DFT results

When NaIrS2 in R-3m is calculated with the RPA on a second structure type (on r²SCAN's orbitals), the relative energy of the chalcopyrite form by the RPA is 398 meV per atom and the absolute RPA energy difference from the chalcopyrite form is 398 meV per atom.
When LaAgO2 in R-3m is calculated with the RPA on a second structure type (on r²SCAN's orbitals), the relative energy of the chalcopyrite form by the RPA is 274 meV per atom and the absolute RPA energy difference from the chalcopyrite form is 274 meV per atom.